Simulation summary

DFT-PBEsol gives ZnCd3Se4 (P-43m) a calculated band gap of 0.62 eV.